| formula | space group | case | theory | shortest Br-Cu distance [Å] | distance of Br from the nearest ideal Cu site (a vacated one) [Å] |
|---|---|---|---|---|---|
| copper | Fm-3m | bromine at an interstitial site (Br<sub>i</sub>), minimum-energy Br site, 6 Cu in the coordination shell, with Cu dislodged from host lattice sites | DFT (r2SCAN) | 2.19 | 1.13 |